Crystal  Space group  Functional  Enthalpy of formation [eV atom⁻¹]
V2NP  P63/mmc  PET-OMAD-S (machine-learned potential)  -1.08